Computed values

HSE06 gives a substitutional Hf impurity at the Ta site (Hf_Ta) in wolframite-type scandium tantalate (on 1 of 4 sublattice sites) (remark: doubtful: it includes the strain energy of another functional's geometry) a substitution energy of 1.65 eV.
PBEsol predicts that a substitutional Pt impurity at the Ag site (Pt_Ag) in silver tetracyanoborate (P-43m) (on 1 of 4 sublattice sites) has a substitution energy of 1.62 eV.
HSE06 predicts that a substitutional Cu impurity at the Au site (Cu_Au) in TiAu4Zn3 (P4/mmm) (on 1 of 16 sublattice sites) has a substitution energy of 0.40 eV.
r2SCAN+rVV10 gives Na substituting for Ca in CaB2C2 (I4/mcm) (1 in 8) (remark: doubtful: it includes the strain energy of another functional's geometry) a substitution energy of 2.89 eV.
PBEsol predicts that Ti substituting for Hf (8-fold site) in Hf5Ir3 (P63/mcm) (1 in 20) has a substitution energy of -0.25 eV.
HSE06 predicts that V substituting for Au in AuIn2 (Fm-3m) (1 in 8) has a substitution energy of 1.36 eV.
r2SCAN+D4 gives a substitutional Bi impurity at the Se site (Bi_Se) (site 1 of 2) in ε-indium monoselenide (P-6m2) (on 1 of 16 sublattice sites) (remark: doubtful: it includes the strain energy of another functional's geometry) a substitution energy of 2.26 eV.
r2SCAN gives a substitutional Ni impurity at the Rh site (Ni_Rh) (8-fold site) in ScRh4Ga3 (R-3m) (on 1 of 16 sublattice sites) a substitution energy of 1.11 eV.
LDA gives a substitutional Au impurity at the Pd site (Au_Pd) in PtPdNi3 (C2/m) (on 1 of 6 sublattice sites) (remark: doubtful: it includes the strain energy of another functional's geometry) a substitution energy of 0.33 eV.
r2SCAN+SOC predicts that a substitutional vanadium impurity at the Si site in Cr3Si-type trimolybdenum silicide (on 1 of 8 sublattice sites) has a substitution energy of 1.54 eV.
MS0 gives Co substituting for Fe in FeB (Cmcm) (1 in 12) (remark: doubtful: it includes the strain energy of another functional's geometry) a substitution energy of 0.07 eV.
r2SCAN+rVV10 gives a substitutional Fe impurity at the Ir site (Fe_Ir) (site 2 of 2) in TiCrIr6 (P-6m2) (on 1 of 18 sublattice sites) a substitution energy of 0.54 eV.
HSE06 predicts that a substitutional Li impurity at the Cu site (Li_Cu) in 2H-copper(I) aluminate (P63/mmc) (on 1 of 8 sublattice sites) (remark: doubtful: it includes the strain energy of another functional's geometry) has a substitution energy of -1.78 eV.
HSE06 gives a substitutional Os impurity at the Fe site (Os_Fe) (next to 4 Hf and 4 Zr) in Hf3ZrFe4 (P4/mmm) (on 1 of 16 sublattice sites) (remark: doubtful: it includes the strain energy of another functional's geometry) a substitution energy of -1.83 eV.
N12 predicts that a substitutional Nb impurity at the Cu site (Nb_Cu) in CaCuO2 (P4/mmm) (on 1 of 8 sublattice sites) (remark: doubtful: it includes the strain energy of another functional's geometry) has a substitution energy of -3.50 eV.
PBEsol gives a substitutional Hf impurity at the Sr site (Hf_Sr) (14-fold site) in Sr5Al6 (P-6m2) (on 1 of 20 sublattice sites) a substitution energy of 0.65 eV.